DFT results

Mg-Y-Ag compound Mg₂YAg in F4̄3m, #216 by GGA-PBEsol (remark: without LO-TO splitting) → highest phonon wavenumber at q = 0 (without LO–TO splitting) 249 cm-1
BaSrYAsO6 in F-43m by HSE → volume 13.3 Å³/atom
KNaCdS2 in P2/c, on the lattice of KAgCdS2 by LMBJ → theoretical band gap 3.31 eV
lithium potassium bismuth chloride (LiK₂BiCl₆) in R3, #146 by GGA-PBEsol → ΘD (elastic) 161.9 K
Mo-Mn-Al compound MoMnAl in I4mm, #107 by HISS → theoretical band gap 0.00 eV
Sr₂Ca₄TeSe₅ in C2, #5, under +3.38% shear between [100] and [010] by HSE → theoretical band gap 2.77 eV
Pb₂Cd₂S₃Te in Cm, #8, under uniaxial strain of +1.6% in the [010] direction by r²SCAN (remark: doubtful: this method may have relaxed the cell to another structure than the given one) → frequency of the lowest Γ-point optical mode (negative values denote imaginary frequencies) 33.03 cm-1
strontium iridium boride (SrIr₃B₂) in P6/mmm, #191 by GGA-PBEsol → calculated density 14.07 g/cm^3, mean nearest-neighbor separation 2.311 Å, lattice parameter along the a axis 5.662 Å, lattice constant c 2.917 Å, ⟨d⟩ from the Sr site to its 20 NNs 3.183 Å
CsCl-type cobalt monosilicide by r²SCAN+rVV10 → volume 10.5 Å³/atom
calcium aluminum telluride (Ca₃Al₂Te₆) in R3, #146, ε_biax = -3% in the (0001) plane, all other strains zero by HSE → theoretical band gap 1.85 eV
nickel cobalt oxide (NiCoO₂) in R3̄m, #166, in the unit cell of PtCoO₂ by GGA-PBEsol → density of states within about 0.2 eV of the Fermi energy 0.917 states/eV per atom, average electron speed at the Fermi level 1.507 10⁵ m/s, spin polarization near the Fermi level -10.45 %, maximum atom-resolved spin moment 0.552 μ_B
SrN3Cl in P21/m by N12 → E_f -0.80 eV atom⁻¹